Computed values

trigonal Mn$_{2}$Ga$_{2}$S$_{5}$ [P$\bar{3}$m1, No. 164], spins alternating (11-20) planes | r2SCAN+rVV10 | maximum local spin moment 4.398 Bohr magnetons | total energy relative to the ferromagnetically initialized calculation -21.31 meV per Mn atom
monoclinic Ga$_{3}$In$_{3}$P$_{2}$Sb$_{4}$ [Cm, No. 8], +3% biaxial strain in the (001) plane | PET-OMat-S (machine-learned potential) | average volume per atom 31.1 Å³ per atom
trigonal TiMoTaO$_{6}$ [P$\bar{3}$1c, No. 163] | PBEsol+DMFT | largest paramagnetic-state d-shell local moment at long times 2.757 Bohr magnetons | instantaneous d-shell moment (maximum over sites) 2.934 Bohr magnetons
cubic Rb$_{2}$AgYF$_{6}$ [Fm$\bar{3}$m, No. 225] | HSE06 | mass density 4.129 g cm⁻³ | average distance from each atom to its closest neighbor 2.402 Å | lattice parameter along the a axis 9.185 Å | avg. NN distance at the Ag site (6 neighbors) 2.438 Å
Pb2FeTaO6 [P4/mmm] | PBEsol+DMFT (remark: not the ground state) | theoretical band-gap energy 0.32 eV
AgCuIn [P-6m2], at 3 GPa | r²SCAN | lattice parameter along the a axis 4.567 Å | unit cell dimension c 11.04 Å | mass density 9.534 g cm⁻³ | average distance from each atom to its closest neighbor 2.646 Å | minimum first-shell distance around In 2.637 Å | distance from indium to the furthest atom in its first coordination sphere 3.034 Å
monoclinic C$_{6}$H$_{12}$ [P2$_{1}$/c, No. 14] | DD-RSH-CAM | theoretical E$_{g}$ (direct) 10.81 eV
tetragonal CrNi$_{2}$Al$_{3}$ [P4/mmm, No. 123], +2% biaxial strain in the (001) plane, other dimensions held | MACE-MPA-0 (machine-learned potential) (remark: not the ground state) | strain energy E$_{s}$ 8.618 meV per atom | average in-plane normal stress (+ tensile, − compressive) 5.206 GPa
Na3BiAs6Se12 [P-3] | HSE06 | theoretical E$_{g}$ (direct) 1.928 eV | orientationally averaged effective hole mass (harmonic average) 0.848 m_0
rhombohedral Co$_{2}$PtAl$_{4}$ [R3m, No. 160], R3m order with 75% unlike pairs | r²SCAN | mass density 7.384 g cm⁻³ | average distance from each atom to its closest neighbor 2.428 Å | lattice parameter along the a axis 4.075 Å | unit cell dimension c 39.48 Å
Ba2SrSn2O7 [I4/mmm] | rigid-ion Morse (force field) | average volume per atom 15.1 Å³ per atom
monoclinic K$_{3}$Rb$_{3}$H$_{4}$Cl$_{2}$ [C2, No. 5] | PBEsol | lowest ω$_{opt}$(Γ) (< 0 if imaginary) 45.35 cm^-1 | one-third of the trace of the high-frequency dielectric tensor 2.678 | isotropically averaged refractive index n(λ → ∞) 1.637
monoclinic TiVPtS$_{6}$ [Cm, No. 8] | rev-vdW-DF2 | magnetic moment per atom 0.11 Bohr magnetons per atom
orthorhombic NbCrB$_{2}$ [Amm2, No. 38] | vdW-DF-cx | average volume per atom 9.8 Å³ per atom
trigonal Pb$_{3}$SrTa$_{2}$O$_{9}$ [P$\bar{3}$m1, No. 164], on the lattice of Ba3SrTa2O9 | PBEsol | theoretical E$_{g}$ (direct) 2.430 eV
CsNa2AgO2 [I4/mmm] | LDA (remark: without LO-TO splitting) | maximum zone-center phonon frequency (no LO-TO splitting) 528 cm^-1